Within MS-B86bl, BaCuZnIn (space group R3m) (remark: doubtful: it includes the strain energy of another functional's geometry) is found to have a formation energy of -0.20 eV per atom. Co2In2Ge (space group P-3m1) was studied in SevenNet-0 (machine-learned potential), where its formation energy equals -0.05 eV per atom. Within HSE06+D3(BJ), HfPt3S8 (space group P-3m1) is found to have a formation energy of -0.86 eV per atom. PdPtNiSi3 (space group R3m) was studied in GGA-PBEsol, where its formation energy equals -0.44 eV per atom. Within optB86b-vdW, Rh2AgZn3 (space group Cmmm) is found to have a formation energy of -0.32 eV per atom. Within GGA-PBEsol, Cd2Fe3Si (space group R-3m) is found to have a formation energy of 0.02 eV per atom. Within RPA@r2SCAN, NbNi2 (space group Cmcm) is found to have a formation energy of -0.23 eV per atom. fluorite-type LuH2 (space group Fm-3m) was studied in MACE-MPA-0 (machine-learned potential), where its formation energy equals -0.76 eV per atom. As measured, it has a formation enthalpy of -49.5 kcal/mol (from dissociation pressures).